First-principles data

Crystal	Case	Theory	Remark	Segregation energy from bulk Ge [eV]	Dopant energy at the interface relative to that in bulk Si₀.₅Ge₀.₅ [eV]	Partitioning energy (bulk Si₀.₅Ge₀.₅ minus bulk Ge) [eV]
Si₀.₅Ge₀.₅/Ge(001) heterojunction with an interfacial Ge or Si atom replaced by As	1.55·10¹⁴ at./cm²	r²SCAN	the alloy is an ordered stand-in	-0.15	0.06	-0.21